First-principles data

[r²SCAN+D3(BJ)] LiAsSe2 (C2/m) (remark: doubtful: it includes the strain energy of another functional's geometry): E − E(Cc) = 17.80 meV/atom
[r2SCAN] alpha-cristobalite SiO2 (P41212) (remark: doubtful: it includes the strain energy of another functional's geometry): E − E(Cc) = -0.90 meV/atom